Calculated properties

orthorhombic francium gold sulfide (FrAuS) in Cmcm, #63 / r2SCAN+rVV10 / mean Bader atomic volume of francium: 40.2 Å³ / mean Bader atomic volume of gold: 31.5 Å³ / mean Bader atomic volume of sulfur: 30.2 Å³
monoclinic sodium lead uranium selenide (Na2PbUSe4) in P2/m, #10 / r2SCAN+rVV10 / m_e* (DOS): 8.0 m_e / N_C (300 K): 5.7e+20 per cm³ / energy separation to the next conduction band of the same spin: 0.12 eV / hole effective mass m_p*: 2.1 m_e / density-of-states mass m_d* for holes: 5.1 m_e / N_v at room temperature: 2.9e+20 per cm³